Computed values

Task: estimate the r²SCAN+rVV10 result for wurtzite GaN containing 41.7 at.% gadolinium relative to total cations (σ = 0, single SQS configuration, Ga28Gd20N48) (remark: the same calculation in HSE06 missed its lab check; 4f levels left out).
Answer: computed band gap (counting any defect levels) 1.95 eV

Q: What does HSE06 on r²SCAN+rVV10 geometries give for α-PbO2-type TiO2 with 1 Al and 1 P both substituting for Ti per 8 formula units (most stable configuration found, fully relaxed cell, C2 symmetry) (remark: not checked against measurements; the α-PbO2-type cell's phonons weren't tested)?
A: The computed band gap is 3.99 eV.

Task: estimate the r²SCAN+rVV10 result for wurtzite AlN containing 33.3 at.% gadolinium relative to total cations ((0001)-oriented film at -2% biaxial strain, single Al32Gd16N48 special quasirandom structure) (remark: the same calculation in HSE06 missed its lab check; 4f levels left out).
Answer: computed band gap (counting any defect levels) 3.05 eV

Q: What does HSE give for HfO2 in the tetragonal P42/nmc structure with Cr replacing 12.5% of the cations, charge-balanced by vacancies on 3.12% of the O sites (σ = 0, single SQS configuration, Hf28Cr4O62) (remark: not checked against measurements; the tetragonal cell is distorted, and is tetragonal only on average)?
A: The computed band gap (counting any defect levels) is 3.38 eV.

Task: estimate the r²SCAN+rVV10 result for layered hexagonal AlN co-doped with 25 cat% Mg and 8.33 cat% Mo, held flat (σ = 0, single SQS configuration, Al32Mg12Mo4N48) (remark: the same calculation in HSE06 missed its lab check; a structure wasn't relaxed in its final electronic state; a structure has almost no gap, so the k-mesh may be too coarse).
Answer: computed band gap (counting any defect levels) 0.00 eV

Task: estimate the GGA-PBEsol result for non-polar orthorhombic (Pbcn) HfO2 with Zr on 25% of the cation sites, with the dopants filling adjacent cation planes in turn, normal to the polar phase's c axis (stress-free, Hf24Zr8O64 cell).
Answer: computed band gap (counting any defect levels) 4.66 eV

Task: estimate the HSE06 on r²SCAN+rVV10 geometries result for cubic rocksalt (B1) AlN with calcium and hafnium substituting 4.17% and 4.17% of the cations, respectively (σ = 0, single SQS configuration, Al44Ca2Hf2N48) (remark: this method missed its lab check).
Answer: computed band gap (counting any defect levels) 4.14 eV

Task: estimate the HSE result for polar orthorhombic (space group No. 29) Hf0.5Zr0.5O2 co-substituted with Ga (6.25% of cation sites) and Sc (6.25% of cation sites) plus compensating O-site vacancies (3.12% of O sites) (σ = 0, single SQS configuration, Hf14Zr14Ga2Sc2O62) (remark: not checked against measurements; the polar phase is strongly distorted; a more distorted form of the stress-free polar phase is lower).
Answer: computed band gap (counting any defect levels) 5.40 eV

Task: estimate the HSE06 on r²SCAN+rVV10 geometries result for zinc blende GaN with In on 16.7% of the cation sites (stress-free, one quasi-random Ga40In8N48 cell) (remark: this method missed its lab check).
Answer: computed band gap (counting any defect levels) 2.44 eV

Task: estimate the HSE06 on r²SCAN+rVV10 geometries result for perovskite SrHfO3 with 4 Sr replaced by Ca in a supercell of 8 formula units (one quasi-random cell, stress-free, space group Pm) (remark: not checked against measurements).
Answer: computed band gap 6.00 eV

Q: What does HSE06 on r²SCAN+rVV10 geometries give for monoclinic (P21/c) HfO2 with Lu on 6.25% of the cation sites and compensating vacancies on 1.56% of the O sites (stress-free, one quasi-random Hf30Lu2O63 cell) (remark: not checked against measurements)?
A: The computed band gap (counting any defect levels) is 5.16 eV.

Task: estimate the optB86b-vdW result for an anti-aligned SnSe2 bilayer in the AbC AcB registry (P = 1 GPa along the layer normal, ABC notation starting at the bottom, uppercase for anion sites) (remark: not checked against measurements).
Answer: computed band gap 0.56 eV

Task: estimate the r²SCAN result for (La, W):HfO2, antipolar orthorhombic Pbca, La/(all cations) = 6.25%, W/(all cations) = 3.12% (σ = 0, single SQS configuration, Hf29La2WO64) (remark: not checked against measurements).
Answer: computed band gap (counting any defect levels) 2.88 eV

Q: What does r²SCAN+rVV10 give for polar orthorhombic (Pca21) HfO2 with Sr on 3.12% of the cation sites and compensating vacancies on 1.56% of the O sites (polar-phase (001) in-plane lattice, ε_∥ = -3%, this phase in its lowest-energy epitaxial orientation, single quasirandom Hf31SrO63 supercell) (remark: not checked against measurements)?
A: The computed band gap (counting any defect levels) is 4.25 eV.

Task: estimate the HSE06 on r²SCAN+rVV10 geometries result for layered hexagonal (held flat) AlN with Be on 4.17% of the cation sites and Hf on 4.17% of the cation sites (stress-free, one quasi-random Al44Be2Hf2N48 cell) (remark: this method missed its lab check).
Answer: computed band gap (counting any defect levels) 4.30 eV

Q: What does HSE give for wurtzite Al0.67Sc0.33N with Mg on 18.8% of the cation sites and compensating vacancies on 6.25% of the N sites (σ = 0, single SQS configuration, Al23Sc16Mg9N45) (remark: this method missed its lab check)?
A: The computed band gap (counting any defect levels) is 2.40 eV.